First-principles data

Ga₃Al₂N₂As₃(112̄0) slab in R3m, 7.3 Å thick by HSE03 → calculated E_gap 1.72 eV
NbW₈ in I4/mmm by vdW-DF-cx → calculated E_gap 0.00 eV